Calculated properties

compound, space group, case, method, remark, result, experiment
AgNiF₄, I4₁md, -, HSE06, -, calculated Eg^dir 1.74 eV, -
CdSnAs2, R-3m, -, r²SCAN+rVV10, -, net magnetization 0.00 μB/atom, -
HfWN₃, Pnma, -, PBEsol, -, modulus of rigidity 125.5 GPa; Young's modulus E 330 GPa, -
Sn₂ClF₃, P2₁3, -, r²SCAN, -, modulus of rigidity 9 GPa; Young's modulus E 23 GPa, -
Sr₂Ni₂O₅, Pbam, -, r²SCAN+U fit to orders, -, magnon band width W_mag (fit to spin configurations) 727 meV; paramagnetic Curie temperature θp by total-energy mapping of magnetic orders 729 K; mean-field TC from exchange constants fitted to the energies of magnetic configurations 729 K; magnon stiffness by total-energy mapping analysis 714 meV Å², -
pyrite-type osmium diselenide (2 1 0) surface, -, -, r²SCAN+rVV10, -, surface energy 1.80 J m⁻², -
Cs2AgVS4, Fddd, start: r²SCAN, derived from DFT (r²SCAN), -, energy gap Eg of the r²SCAN calculation used as input to G₀W₀ 1.63 eV, -
HfW4C5, P63/mmc, -, r²SCAN, -, calculated energy band gap 0.00 eV, -
beryllium oxide (BeO), Pa3̄, -, r²SCAN, -, formation energy per atom -2.60 eV/atom, "BeO (bromellite, P63mc): formation enthalpy -145.7 kcal/mol"
LaCr3As3, Pnma, -, r²SCAN+rVV10, -, largest site-resolved magnetic moment 3.39 μB; μ0M 0.00 T; magnitude of the spin polarisation P at the Fermi energy 0.00 %, -
SiSeF₈, F4̄3m, -, r²SCAN+rVV10, -, V/N 14.4 A^3/atom, -
TiTaO₃, Pmmn, -, r²SCAN+U, the magnetic order is undecided, net magnetization 0.10 μB/atom, -
CsAg₂Fe₃F₁₂, P1, -, r²SCAN, -, energy gain of the lowest magnetic state found (collinear or noncollinear) over the trial's own order 10.3 meV per magnetic atom; stabilisation energy of non-collinear magnetic order at fixed crystal structure 9.1 meV per magnetic atom; angle between the nearest non-collinear spins 125 °; noncollinear stabilization energy relative to the most stable collinear configuration 10.3 meV per magnetic atom; stabilisation energy of non-coplanar magnetic order with respect to the lowest-energy planar or collinear order 0.0 meV per magnetic atom; energy of the FM state above the lowest magnetic order (collinear or noncollinear) 90 meV per magnetic atom, -
SrCa₄Si₂, I4/mmm, -, r²SCAN, the magnetic order is undecided, net magnetization 0.02 μB/atom, -
VPS3, C2/m, transition: Néel, "HSE06 fit to orders, Monte Carlo", -, T_N from exchange constants fitted to HSE06 energies of spin configurations 296 K, -
Cu₂Se₃, C2/m, -, r²SCAN+rVV10, -, V/N 19.9 A^3/atom, -